Simulation summary

Crystal  Symmetry  Theory  Remark  Result
YNi2Zn  P63/mmc  SevenNet-0 (machine-learned potential)  without LO-TO splitting  maximum zone-center phonon frequency (no LO-TO splitting) 203 cm^-1
Y₃NiGa₃Si₂  P6̄2m  PBEsol  -  single-crystal elastic constant C33 184.6 GPa; single-crystal elastic constant C44 90.97 GPa; polycrystalline Poisson's ratio ν (Hill average) 0.250; longitudinal sound speed in the polycrystalline material 5.352 km s⁻¹; isotropic aggregate V_S 3.090 km s⁻¹; Debye characteristic temperature from elastic data 388.5 K